Simulation summary

Formula	Case	Functional	Remark	Result
amorphous 3:1:1 indium-gallium-zinc oxide	Zn atom (bonded to 6 O; to 5 O without the defect; 3.15 Å from the defect) at an O vacancy with one H 3.6 Å away (charge -1; as H on metal; the missing O was bonded to 2 In and 1 Zn; the metals nearest to the vacant site are In at 1.6 Å, In at 2.1 Å, In at 2.2 Å, Zn at 2.6 Å and Zn at 3.1 Å)	r2SCAN	such values missed their lab check; a learned potential made the glass; it may ionize in a larger cell; metals trap two of the electrons, and in HSE06 such forms are almost never as stable as charge +1	electric quadrupole interaction constant C_Q(⁶⁷Zn) -11.8 MHz; EFG asymmetry parameter η 0.65
amorphous Ga-Zn oxide (Ga:Zn = 1:2)	Zn atom (bonded to 4 O; 3.29 Å from the defect) at interstitial H (charge -1; as H on metal; nearest metals Zn at 1.6 Å, Zn at 2.0 Å, Zn at 2.7 Å, Zn at 2.9 Å and Zn at 3.0 Å)	LAK on r2SCAN geometries	such values missed their lab check; a learned potential made the glass; usually not the lowest form at this charge; includes a lasting rearrangement of the glass	electric quadrupole interaction constant C_Q(⁶⁷Zn) 22.6 MHz
non-crystalline Ga-Zn oxide of metal composition Ga:Zn = 1:5	Zn atom (bonded to 4 O; 2.54 Å from the defect) at interstitial H (charge +1; as a hydroxyl; nearest metals Zn at 2.4 Å, Zn at 2.5 Å, Zn at 2.5 Å, Zn at 2.6 Å and Zn at 2.6 Å)	LAK on r2SCAN geometries	such values missed their lab check; a learned potential made the glass	electric quadrupole interaction constant C_Q(⁶⁷Zn) 22.7 MHz
non-crystalline In-Zn oxide of metal composition In:Zn = 1:3	Zn atom (neighbours O at 1.92, 1.95 and 2.03 Å; H at 1.75 Å; nearest metal Zn at 2.96 Å; 1.75 Å from the defect) at an O vacancy holding one H (charge +1; as H on metal; the missing O was bonded to 4 Zn; nearest metals Zn at 1.9 Å, Zn at 2.0 Å, Zn at 2.1 Å, Zn at 2.7 Å and Zn at 3.4 Å)	HSE06 on r2SCAN geometries	such values missed their lab check; a learned potential made the glass	electric quadrupole interaction constant C_Q(⁶⁷Zn) -20.7 MHz; EFG asymmetry parameter η 0.23
amorphous In-Ga-Zn oxide (In:Ga:Zn = 2:1:3)	Zn atom (bonded to 4 O; 3.00 Å from the defect) at interstitial H (charge -1; as a hydroxyl; nearest metals Zn at 2.4 Å, Ga at 2.4 Å, In at 2.6 Å, In at 2.8 Å and Zn at 3.0 Å)	HSE06 on r2SCAN geometries	such values missed their lab check; a learned potential made the glass; metals trap two of the electrons, and in HSE06 such forms are almost never as stable as charge +1	electric quadrupole interaction constant C_Q(⁶⁷Zn) -26.4 MHz
amorphous Ga-Zn oxide (Ga:Zn = 2:1)	Zn atom (bonded to 4 O; 3.94 Å from the defect) at an O vacancy (charge +2; the missing O was bonded to 2 Ga and 1 Zn; nearest metals Zn at 1.9 Å, Ga at 2.5 Å, Ga at 2.8 Å, Ga at 2.8 Å and Ga at 3.2 Å)	r2SCAN	such values missed their lab check; a learned potential made the glass	electric quadrupole interaction constant C_Q(⁶⁷Zn) 50.6 MHz; EFG asymmetry parameter η 0.63
non-crystalline In-Zn oxide of metal composition In:Zn = 1:1	Zn atom (bonded to 4 O; 3.29 Å from the defect) (the lower in coupling of 2 such) at an O vacancy with one H 2.0 Å away (charge -1; as H on metal; the missing O was bonded to 1 In and 3 Zn; the metals nearest to the vacant site are In at 1.6 Å, Zn at 1.9 Å, Zn at 2.1 Å, Zn at 2.6 Å and Zn at 3.3 Å)	HSE06 on r2SCAN geometries	such values missed their lab check; a learned potential made the glass; it may ionize in a larger cell; metals trap two of the electrons, and in HSE06 such forms are almost never as stable as charge +1	electric quadrupole interaction constant C_Q(⁶⁷Zn) 18.8 MHz
non-crystalline In-Zn oxide of metal composition In:Zn = 1:5	Zn atom (bonded to 4 O; to 5 O without the defect; 2.56 Å from the defect) at an O vacancy holding two H (charge +2; as one H on metal and a hydroxyl; the missing O was bonded to 4 Zn; nearest metals Zn at 1.7 Å, Zn at 2.0 Å, Zn at 2.2 Å, Zn at 2.6 Å and In at 3.1 Å)	LAK on r2SCAN geometries	such values missed their lab check; a learned potential made the glass; includes a lasting rearrangement of the glass	electric quadrupole interaction constant C_Q(⁶⁷Zn) -23.4 MHz